{"compound": "Ga4Cl7", "space_group": "#166", "system": "under an applied pressure of 4 GPa", "method": "PBE0", "computed band gap [eV]": 4.59}
{"compound": "Al2CuRu", "space_group": "#67", "system": "-1.2% uniaxial deformation along [100]", "method": "r2SCAN", "density of states within about 0.2 eV of the Fermi level [states/eV per atom]": 0.438, "energy relative to the unstrained cell [meV/atom]": 1.962, "uniaxial stress, positive in tension [GPa]": -4.172}
{"compound": "SiGe2N4", "space_group": "#11", "method": "PET-OMat-S (machine-learned potential)", "volume [Å³/atom]": 12.0}
{"compound": "Co7AgO8", "space_group": "#166", "method": "PBE+U", "largest spin moment on one atom [μB]": 2.655}
{"compound": "GaGeSiO6", "space_group": "#3", "system": "biaxially strained by -1.5% in the (010) plane", "method": "LDA", "density of states within about 0.2 eV of the Fermi level [states/eV per atom]": 0.866, "energy relative to the unstrained cell [meV/atom]": 1.270, "mean in-plane stress, positive in tension [GPa]": -0.720}
{"compound": "CuRu", "space_group": "#166", "method": "PBEsol", "remark": "without LO-TO splitting", "highest zone-center phonon [cm-1]": 273}
{"compound": "BiSbSe2Te", "system": "ultrathin sheet, ε_biax = +2% in plane", "method": "optB86b-vdW", "computed smallest direct gap [eV]": 1.074}
{"compound": "α-sodium metavanadate", "system": "biaxially strained by +2% in the (001) plane", "method": "PET-MAD-S 1.6 (machine-learned potential)", "energy relative to the unstrained cell [meV/atom]": 1.979, "mean in-plane stress, positive in tension [GPa]": 1.095}
{"compound": "LiBr (lithium bromide)", "space_group": "#194", "method": "RPBE+D3", "electron effective mass [m_e]": 0.37}
{"compound": "ordered Hg0.5Cd0.5S0.5Te0.5", "space_group": "#115", "method": "PBE", "bulk modulus [GPa]": 42}
{"compound": "ScMg", "space_group": "#221", "system": "keeping the MgEr lattice", "method": "LDA", "computed band gap [eV]": 0.00}
{"compound": "Zn3Cu2Li3", "space_group": "#99", "method": "PBE", "formation energy [eV/atom]": -0.10}
{"compound": "ordered HgTe0.5S0.5", "space_group": "#115", "method": "BLYP", "lowest optical phonon at the zone centre (negative if imaginary) [cm⁻¹]": 15.14}
{"compound": "Ga2InScO6", "space_group": "#146", "system": "R3 atomic arrangement with 50% mixed pairs", "method": "MACE-MPA-0 (machine-learned potential)", "elastic Debye temperature [K]": 513.6}
{"compound": "GeSi2C2", "space_group": "R3m", "method": "rev-vdW-DF2", "volume [Å³/atom]": 12.7}
{"compound": "InLaSr2", "space_group": "#225", "method": "PET-OMat-S (machine-learned potential)", "elastic constant C11 [GPa]": 11.32, "elastic constant C12 [GPa]": 25.16, "elastic constant C44 [GPa]": 15.44}
{"compound": "alpha-cristobalite SiO2", "space_group": "P41212", "system": "+1% uniaxial strain along [110]", "method": "PBEsol", "mean transverse strain [%]": 0.077}
{"compound": "GePb7", "space_group": "#215", "method": "rSCAN", "remark": "doubtful: it includes the strain energy of another functional's geometry", "formation energy [eV/atom]": 0.19}
{"compound": "VPbN2", "space_group": "#166", "system": "under an applied pressure of 8 GPa", "method": "PBEsol", "lattice constant a [Å]": 2.951, "lattice constant c [Å]": 18.95, "density [g/cm³]": 9.978, "mean distance to the nearest neighbour [Å]": 2.177, "shortest distance from N to its first shell of neighbours [Å]": 1.997, "longest distance from N to its first shell of neighbours [Å]": 1.997}
{"compound": "ordered Ga0.75Al0.25As", "space_group": "#38", "system": "shear strain of +2.25% between the [100] and [010] directions", "method": "GFN1-xTB (tight binding)", "lowest optical phonon at the zone centre (negative if imaginary) [cm⁻¹]": 42.49}
{"compound": "SbAlPAs", "space_group": "P3m1", "method": "PBEsol", "formation energy [eV/atom]": 0.02}
{"compound": "CdZn3S4", "space_group": "P3m1", "system": "-1.5% biaxial strain in the (0001) plane", "method": "PBEsol", "electron effective mass [m_e]": 0.17}
{"compound": "ReNCl4", "space_group": "I4", "system": "+0.8% uniaxial strain along [001]", "method": "r²SCAN+rVV10", "energy relative to the unstrained cell [meV/atom]": 0.201, "uniaxial stress, positive in tension [GPa]": 0.430}
{"compound": "CuAgSc2", "space_group": "#99", "method": "revTPSS", "density of states within about 0.2 eV of the Fermi level [states/eV per atom]": 1.310, "mean Fermi velocity [10⁵ m/s]": 1.706}
{"compound": "V4Mn3SrO12", "space_group": "#204", "method": "PBE", "density [g/cm³]": 5.170, "mean distance to the nearest neighbour [Å]": 2.011, "lattice constant a [Å]": 7.467, "mean distance from the Sr site to its 12 nearest neighbours [Å]": 2.675}
{"compound": "ordered W0.5Mo0.5S1.5Se0.5", "space_group": "#156", "system": "+3% (0001) biaxial strain, out-of-plane dimension fixed", "method": "GW (G0W0@PBE)", "computed band gap [eV]": 1.00}
{"compound": "BiNaTe2", "space_group": "#141", "method": "MACE-MPA-0 (machine-learned potential)", "volume [Å³/atom]": 33.1}
{"compound": "La2ScAlO6", "space_group": "R-3", "system": "-2% biaxial strain in the (0001) plane", "method": "PET-OMat-S (machine-learned potential)", "energy relative to the unstrained cell [meV/atom]": 10.97, "mean in-plane stress, positive in tension [GPa]": -7.245}
{"compound": "NbHf2CN2", "space_group": "#164", "method": "PBE", "volume [Å³/atom]": 11.6}
{"compound": "ordered Ba0.5Sr0.5HfO3", "space_group": "#121", "method": "PBE", "computed smallest direct gap [eV]": 3.979}
{"compound": "ordered In0.75Al0.25P0.75As0.25", "space_group": "#156", "method": "PBEsol", "remark": "doubtful", "long-wavelength refractive index (mean over directions)": 3.361}
{"compound": "Ti2GaP3", "space_group": "P-6m2", "method": "PBEsol", "remark": "doubtful", "density of states within about 0.2 eV of the Fermi level [states/eV per atom]": 0.315}